monoclinic Ca3Ag2Si4 (calcium silver silicide) in #12
functional: DFT-r2SCAN
reflectance (450 nm): 42 %
reflectance (550 nm): 40 %
reflectance (633 nm): 41 %
reflectance (650 nm): 41 %

GaRhS3 in Pnma
functional: DFT-r2SCAN
bulk modulus: 46 GPa

orthorhombic intermetallic Ca2Au2Ga in #71
functional: DFT-r2SCAN
shear modulus: 19.0 GPa
Young's modulus: 51.7 GPa
Poisson ratio: 0.36
density: 7.83 g/cm³
hydrostatic bulk modulus: 61.5 GPa
universal anisotropy index: 3.1

orthorhombic Ag3PaCl8 (silver protactinium chloride) in #21
functional: r2SCAN+rVV10
electron density of states mass: 28 m_e
effective density of conduction states at 300 K: 3.7e+21 per cm³
distance to the next conduction band: 0.20 eV
hole mass: 1.7 m_e
hole density of states mass: 4.3 m_e
effective density of valence states at 300 K: 2.2e+20 per cm³

trigonal RbScSnBr6 (rubidium scandium tin bromide) in #149
functional: r2SCAN+SOC
valence spin splitting: 88 meV
conduction spin splitting: 18 meV

monoclinic Ca3Ni4Ge2 (calcium nickel germanide) in #12
functional: DFT-r2SCAN
states at the Fermi level per eV per atom of its element (Ca 3d): 0.22
states at the Fermi level per eV per atom of its element (Ni 3d): 0.57
states at the Fermi level per eV per atom of its element (Ge 4s): 0.025
states at the Fermi level per eV per atom of its element (Ge 4p): 0.45

monoclinic KH3PO3F in #14
functional: DFT-r2SCAN
elastic constant (C44): 11.7 GPa
elastic constant (C55): 10.5 GPa
elastic constant (C66): 9.0 GPa
elastic constant (C15): 1.3 GPa
elastic constant (C25): 1.8 GPa
elastic constant (C35): 2.7 GPa

rhombohedral intermetallic Hf3V8Mo in #160
functional: DFT-r2SCAN
magnetisation: 0.21 T
spin polarisation at Fermi level: -32 %

tetragonal Sr2CaPt4Ge3 (strontium calcium platinum germanide) in #115
functional: DFT-r2SCAN
permittivity at 633 nm (ε1): -4.5
permittivity at 633 nm (ε2): 8.1

YAu7Zn5 in Imm2
functional: DFT-r2SCAN
permittivity at 633 nm (ε1): -17
permittivity at 633 nm (ε2): 17

hexagonal intermetallic Y2FeGa3 in #194
functional: DFT-r2SCAN
energy of formation: -0.5 eV per atom

orthorhombic intermetallic Mn3Rh4Al in #47
functional: DFT-r2SCAN
plasma frequency: 3.69 eV
rms Fermi velocity: 3.85 ×10⁵ m/s
resistivity times mean free path: 16.1 ×10⁻¹⁶ Ω m²
lowest plasma frequency: 1.29 eV
highest plasma frequency: 5.08 eV
resistivity times mean free path along best axis: 8.51 ×10⁻¹⁶ Ω m²

Y2Ni9In in Cmmm
functional: DFT-r2SCAN
plasma frequency: 3.33 eV
rms Fermi velocity: 2.93 ×10⁵ m/s
resistivity times mean free path: 14.4 ×10⁻¹⁶ Ω m²
lowest plasma frequency: 3.17 eV
highest plasma frequency: 3.59 eV
resistivity times mean free path along best axis: 12.4 ×10⁻¹⁶ Ω m²

tetragonal intermetallic V3Mo2Al in #123
functional: DFT-r2SCAN
interband ε2 (3 eV): 23
interband ε2 (5 eV): 13

hexagonal RbZn4SbO7 in #186
functional: DFT-r2SCAN
quadrupole coupling size (Sb): 8.31 MHz
highest NQR line (Sb): 2.49 MHz

rhombohedral BaCaPCl in #160
functional: r2SCAN+rVV10
energy of formation: -1.9 eV per atom